Computed values

- Co5 Ni4 Rh2 Ru1 (Cm, monoclinic): HSEsol computed energy band gap 0.00 eV
- Mo2 S3 Se3 Ta1 (Cm, monoclinic), neutral Ta-on-Mo antisite defect (next to 1 S and 5 Se), 27-atom cell: LDA mean density of states in a window of roughly ±0.4 eV centred on EF 0.442 states/eV per atom